1. rubidium actinium zirconium oxide (Rb3Ac3ZrO8) (R-3m): r2SCAN shifted to the HSE06 gap refractive index at 589 nm (across c) 1.89, refractive index at 589 nm (along c) 1.78